DFT results

Task: estimate the HSE06 hybrid DFT result for Al3V8(BO3)11 (R32).
Answer: calculated E_g (direct) 3.07 eV

Task: estimate the r2SCAN+rVV10 result for Be5ZnAs2Se3 (I-4m2).
Answer: net spin moment 0.00 μB/atom

Q: What does Meep, on r2SCAN give for YMgGe (I4/mmm)?
A: The extinction ratio of the wire-grid polariser at a wavelength of 365 nm is 32.1 dB and the transmission of the wire grid at 365 nm is 65 %.

Q: What does r2SCAN meta-GGA give for ThNiSn (F-43m)?
A: The heat of formation is -0.73 eV atom⁻¹.

Task: estimate the r2SCAN meta-GGA result for SrY5P2S4 (P-3m1).
Answer: density ρ 4.41 g/cm³, signed distance to the hull of all other phases (positive above) 17 meV atom⁻¹, cohesive energy 5.62 eV atom⁻¹ and D(E_F) 0.28 per eV per atom

Task: estimate the DFT (PBEsol) result for a Cs3Ag2(0 0 1) slab (C2/m).
Answer: E_surf 0.05 J/m²

Q: What does r2SCAN+rVV10 give for Hg4Cd4PoTe7 (F-43m)?
A: The shear elastic modulus is 13 GPa and the Young's modulus is 35 GPa.

Task: estimate the HSE06 hybrid DFT result for TiSi2N4 (P63/mmc).
Answer: V/N 10.9 Å³ per atom